Calculated properties

The (100) surface of Ni6SnTe2 (I4mm) (7.5 Å film) was studied in HSE06, where its electronic DOS in a window of about ±0.2 eV centered on the Fermi energy equals 0.450 states/eV per atom.
The (110) surface of AgCu3 (P4/mmm) (9.5 Å film) was studied in LDA, where its calculated energy band gap equals 0.00 eV.